crystal & symmetry & system & method & remark & result & expt. \\
\hline
beta-gallium(III) oxide & - & (001) in-plane biaxial strain of -3% & DFT-r2SCAN & - & κ$_l$,avg (300 K) 22.38 W/mK; isotropic average of the lattice thermal conductivity tensor at 300 K in the absence of isotopic disorder 22.69 W/mK & unstrained Ga2O3 (β, C2/m): thermal conductivity = 21 W/(m K) \\
AgAlGeO4 & I-4 & - & DFT-PBEsol & doubtful & κ$_l$,avg (300 K) 2.200 W/mK & - \\
GeS$_2$ (germanium(IV) sulfide) & Pna2$_1$ & - & PET-OMAD-S+D3(BJ) (machine-learned potential) & - & κ$_l$,avg (300 K) 2.543 W/mK; isotropic average of the lattice thermal conductivity tensor at 300 K in the absence of isotopic disorder 2.579 W/mK & - \\
B$_2$NP & I$\bar{4}$2d & uniaxial [100] strain of +1% & PET-OMAD-S (machine-learned potential) & - & κ$_l$,avg (300 K) 193.2 W/mK; lattice thermal conductivity perpendicular to the c axis at 300 K 205.4 W/mK; κ$_L$,c(300 K) 168.6 W/mK; isotropic average of the lattice thermal conductivity tensor at 300 K in the absence of isotopic disorder 206.9 W/mK & - \\
CaZrN$_2$ & R$\bar{3}$m & at 3 GPa & PET-OMat-S (machine-learned potential) & - & κ$_l$,avg (300 K) 12.21 W/mK; lattice thermal conductivity perpendicular to the c axis at 300 K 13.86 W/mK; κ$_L$,c(300 K) 8.894 W/mK; isotropic average of the lattice thermal conductivity tensor at 300 K in the absence of isotopic disorder 12.53 W/mK & - \\
Li$_2$O (lithia) & P4$_2$/mnm & (001) in-plane biaxial strain of +2% & PET-OMAD-S (machine-learned potential) & - & κ$_l$,avg (300 K) 16.99 W/mK; lattice thermal conductivity perpendicular to the c axis at 300 K 12.72 W/mK; κ$_L$,c(300 K) 25.52 W/mK; isotropic average of the lattice thermal conductivity tensor at 300 K in the absence of isotopic disorder 17.49 W/mK & - \\
InGa$_3$P$_2$As$_2$ & P3m1 & - & PET-OMat-S (machine-learned potential) & - & κ$_l$,avg (300 K) 12.68 W/mK; lattice thermal conductivity perpendicular to the c axis at 300 K 14.39 W/mK; κ$_L$,c(300 K) 9.259 W/mK; isotropic average of the lattice thermal conductivity tensor at 300 K in the absence of isotopic disorder 12.84 W/mK & - \\
In$_2$AlAsSb$_2$ & I$\bar{4}$m2 & (001) in-plane biaxial strain of +1.5% & PET-OMat-S (machine-learned potential) & - & κ$_l$,avg (300 K) 11.60 W/mK; lattice thermal conductivity perpendicular to the c axis at 300 K 13.01 W/mK; isotropic average of the lattice thermal conductivity tensor at 300 K in the absence of isotopic disorder 11.65 W/mK & - \\
hexagonal lanthana & P$\bar{3}$m1 & - & PET-MAD-S 1.6 (machine-learned potential) & - & κ$_l$,avg (300 K) 3.249 W/mK; lattice thermal conductivity perpendicular to the c axis at 300 K 3.328 W/mK; κ$_L$,c(300 K) 3.092 W/mK; isotropic average of the lattice thermal conductivity tensor at 300 K in the absence of isotopic disorder 3.250 W/mK & - \\
cubic perovskite rubidium zinc fluoride & - & - & PET-MAD-S 1.6 (machine-learned potential) & - & κ$_l$,avg (300 K) 3.589 W/mK; isotropic average of the lattice thermal conductivity tensor at 300 K in the absence of isotopic disorder 3.611 W/mK & - \\
monoclinic ZrO2 & P21/c & -3.6% uniaxial strain along [010] & PET-OMat-S (machine-learned potential) & - & κ$_l$,avg (300 K) 8.919 W/mK; isotropic average of the lattice thermal conductivity tensor at 300 K in the absence of isotopic disorder 8.996 W/mK & ZrO2 (monoclinic, P21/c): thermal conductivity = 7.1 W/(m K) (ceramic, 298 K, undoped) \\
In$_2$Al$_2$AsBi$_3$ & R3m & - & DFT-PBEsol & doubtful: two programs disagree under PBEsol; metallic, and in good metals electrons carry most of the heat; the lattice part leaves out scattering by electrons, so may be too high & κ$_l$,avg (300 K) 3.137 W/mK; lattice thermal conductivity perpendicular to the c axis at 300 K 3.883 W/mK; isotropic average of the lattice thermal conductivity tensor at 300 K in the absence of isotopic disorder 3.138 W/mK & - \\
Mg$_3$Zn$_2$O$_5$ & I4/mmm & at 12 GPa & PET-OMat-S (machine-learned potential) & - & κ$_l$,avg (300 K) 16.95 W/mK; lattice thermal conductivity perpendicular to the c axis at 300 K 19.31 W/mK; isotropic average of the lattice thermal conductivity tensor at 300 K in the absence of isotopic disorder 17.50 W/mK & - \\
Mg$_4$Zn$_3$O$_7$ & I4/mmm & (001) in-plane biaxial strain of -3% & PET-OMat-S (machine-learned potential) & - & κ$_l$,avg (300 K) 8.421 W/mK; lattice thermal conductivity perpendicular to the c axis at 300 K 10.70 W/mK; isotropic average of the lattice thermal conductivity tensor at 300 K in the absence of isotopic disorder 8.692 W/mK & - \\
Zn$_2$SeS & P$\bar{4}$m2 & periodic 1/1 multilayer & PET-OMat-S (machine-learned potential) & - & κ$_l$,avg (300 K) 15.76 W/mK; lattice thermal conductivity perpendicular to the c axis at 300 K 16.31 W/mK; κ$_L$,c(300 K) 14.66 W/mK; isotropic average of the lattice thermal conductivity tensor at 300 K in the absence of isotopic disorder 16.48 W/mK & - \\
Cu2GeS3 & Imm2 & - & PET-MAD-S 1.6 (machine-learned potential) & - & κ$_l$,avg (300 K) 5.978 W/mK; isotropic average of the lattice thermal conductivity tensor at 300 K in the absence of isotopic disorder 6.031 W/mK & Cu2GeS3 (high-temperature modification, F-43m): thermal conductivity = 1.2 W/(m K) (sample with excess chalcogen) \\